Computed values

When ordered HfTa$_{0.5}$Nb$_{0.5}$Ge [Immm, No. 71] is calculated with PBEsol, the DOS within ~0.4 eV of E$_F$ is 0.482 states/eV per atom and the max. Γ phonon freq. (computed cell) is 283.9 cm⁻¹.
When Ta2VSi2 [P4/mbm] is calculated with LDA, the cell volume per atom is 14.4 Å^3/atom.
When Co2Ag3 [R-3m] is calculated with r2SCAN+rVV10, the net magnetization is 0.76 μB/atom.
When potassium zinc antimonide (K$_4$ZnSb$_2$) [R$\bar{3}$m, No. 166] is calculated with r2SCAN+D3(BJ), the theoretical E$_g$ is 1.38 eV.
We ran HSE06 on BaSrCaWO6 [F-43m] (on the lattice of BaSrCaSeO6) and found that its theoretical E$_g$ is 4.44 eV.
We ran B1WC on MgCN2 [P63/mmc] (+0.75% shear strain between [1-100] and [11-20]) and found that its theoretical lowest direct band-gap energy E$_{dir}$ is 5.283 eV.
We ran SCAN+rVV10 on L12 Mn$_3$Ge (+1.2% strain applied along the [001] axis) and found that its net magnetization is 1.76 μB/atom. In the lab, unstrained Mn3Ge (D0_22, I4/mmm) shows a saturation moment per atom of 0.23 μB (298 K, composition Mn3.4Ge).
We ran HISS on intermetallic Zr$_5$Nb [C2/m, No. 12] and found that its theoretical E$_g$ is 0.00 eV.
We ran vdW-DF3-opt1 on palladium oxide (PdO$_2$) [P$\bar{3}$m1, No. 164] and found that its electron effective mass is 0.71 m_0.
We ran PBEsol+D3 on Al2PAs [P-4m2] (-3% biaxial strain in the (110) plane, other dimensions held) and found that its theoretical E$_g$ is 1.07 eV.
When lanthanum copper telluride (LaCuTe) [P$\bar{6}$m2, No. 187] is calculated with RPA@r2SCAN, the E$_{form}$ is -0.88 eV per atom.
We ran r2SCAN on hafnium zirconium tin sulfide (HfZrSnS$_6$) [R3, No. 146] (remark: doubtful: it includes the strain energy of another functional's geometry) and found that its E$_{form}$ is -1.32 eV per atom.